First-principles data

Compound & Symmetry & System & Functional & Result \\
\hline
Rb2AgYF6 & Fm-3m & - & DFT-PBEsol & median energy of the optical transitions 12.86 eV \\
Ag2CuAlS4 & I-4 & - & PET-MAD-S 1.6 (machine-learned potential) & shear modulus (Hill average) 9.59 GPa; Young's modulus (Hill average) 27.46 GPa; elastic constant C11 75.15 GPa; elastic constant C12 67.76 GPa; elastic constant C13 61.79 GPa; elastic constant C33 74.39 GPa \\
L12 Fe3Ga & Pm-3m & 120° magnetic order & DFT-PBEsol & net magnetic moment 0.00 μB/atom \\
Ca2CuF8 & C2/m & - & AM05 & calculated band gap 0.00 eV \\
Fe2Co3Cu3 & P-4m2 & -2% uniaxial strain parallel to [110] & PET-OMat-S (machine-learned potential) & volume 11.3 Å³/atom \\
CrSeBr & C2/m & moments aligned in the same direction & DFT (LDA) & largest spin moment on one atom 2.894 μB \\
V2MoS4Se2 & P-6m2 & in the W2MoS4Se2 lattice & DFT (LDA) & density of states within about 0.2 eV of the Fermi level 0.535 states/eV per atom; spin polarisation near the Fermi level -29.28 %; largest spin moment on one atom 0.634 μB \\
CsZn2I5 & C2 & - & DFT-r2SCAN & mean electron effective mass 0.40 m_e \\
FePd7 & Fm-3m & (110)-plane biaxial strain: +2.25%, cell clamped out of plane & DFT-r2SCAN & density of states within about 0.2 eV of the Fermi level 1.076 states/eV per atom; spin polarisation near the Fermi level -61.27 %; largest spin moment on one atom 3.671 μB; orbital moment of the most magnetic element 0.069 μB; energy relative to the unstrained cell 18.02 meV/atom; mean in-plane stress, positive in tension 8.158 GPa \\
Pb2GaO3Br & P4/nmm & at 9 GPa & ωB97X & calculated band gap 6.79 eV \\
1T-Lu2CCl2 & P-3m1 & - & DFT (LDA) & mean electron effective mass 0.32 m_e \\
Na3MoO4 & I-42m & - & PBEsol+DMFT & calculated band gap 0.79 eV \\
Be2ZnS2Se & Cmc2_1 & - & MS0 & calculated smallest direct gap 4.087 eV \\
CoCuAl4O8 & F-43m & - & DFT (LDA) & density of states within about 0.4 eV of the Fermi level 0.617 states/eV per atom; spin polarisation near the Fermi level -33.19 %; largest spin moment on one atom 2.512 μB \\
Mn3FeCo4 & Pmmm & - & PET-OMat-S (machine-learned potential) & bulk modulus 156 GPa \\
CdSnCl6 & P312 & - & N12-SX & calculated smallest direct gap 2.920 eV \\